DFT results

Task: estimate the r2SCAN+rVV10 result for Cs3La2TbSe6 (C2/m) (remark: 4f levels left out).
Answer: theoretical band gap 2.4 eV

Q: What does HSE06 give for YPdScSe3 (Cmcm)?
A: The theoretical band gap is 0.8 eV.

Task: estimate the HSE06 result for K2Cu2US4 (C2/m).
Answer: theoretical band gap 2.1 eV

Q: What does HSE06 give for CrFeP (Pnma) (remark: HSE06's gap comes out well under the semilocal one, so its electrons may have settled in another state)?
A: The theoretical band gap is 0.0 eV.

Task: estimate the r2SCAN result for Rb3ThF7 (Cm).
Answer: theoretical band gap 6.8 eV

Task: estimate the HSE06 result for C10H6O6 (C2/c).
Answer: theoretical band gap 3.2 eV

Q: What does HSE06 give for K4Y3USe8 (R-3m)?
A: The theoretical band gap is 1.1 eV.

Q: What does r2SCAN give for In5SnBi (P4/mmm)?
A: The theoretical band gap is 0.0 eV.

Q: What does HSE06 give for AuAlSe2 (Ibam)?
A: The theoretical band gap is 2.0 eV.

Task: estimate the HSE06 result for ordered ZnTe0.25Se0.5S0.25 (I-42m).
Answer: theoretical band gap 2.4 eV

Task: estimate the HSE06 result for C20H22N2O10S2Zn (C2/m).
Answer: theoretical band gap 3.6 eV

Task: estimate the r2SCAN+rVV10 result for AgICl5 (P-1).
Answer: theoretical band gap 0.2 eV

Task: estimate the HSE06 result for Mg2PaPuO8 (Cmmm).
Answer: theoretical band gap 2.2 eV

Task: estimate the r2SCAN result for Ca3Nb4O12F2 (R-3m).
Answer: theoretical band gap 3.2 eV

Q: What does HSE06 give for ordered Ba0.5Ca0.5AuP (P-3m1)?
A: The theoretical band gap is 0.0 eV.

Task: estimate the HSE06 result for ordered BeSnAs0.5P1.5 (C2).
Answer: theoretical band gap 1.5 eV

Q: What does HSE06 give for AgPd(CO3)2 (P-1)?
A: The theoretical band gap is 1.8 eV.

Task: estimate the HSE06 result for C10H12IN3O6S (P21/m).
Answer: theoretical band gap 3.0 eV

Task: estimate the HSE06 result for Na2PtF6 (P321).
Answer: theoretical band gap 5.0 eV

Q: What does HSE06 give for CaBiO3 (R3)?
A: The theoretical band gap is 3.1 eV.

Q: What does HSE06 give for ZnPSeS2 (C2/m)?
A: The theoretical band gap is 2.8 eV.

Task: estimate the HSE06 result for ordered YTe0.5S0.5 (R-3m).
Answer: theoretical band gap 0.0 eV

Task: estimate the r2SCAN+rVV10 result for AgSbBrCl6 (C2).
Answer: theoretical band gap 0.0 eV

Q: What does r2SCAN+rVV10 give for Na2Pb3S4 (C2/m)?
A: The theoretical band gap is 1.6 eV.